1. TlTe [Fm-3m]: r²SCAN+rVV10 elastic shear modulus 9 GPa, Young's modulus E 24 GPa
2. Ba5AgV3O12 [P63/m]: r²SCAN+U elastic shear modulus 27 GPa, Young's modulus E 69 GPa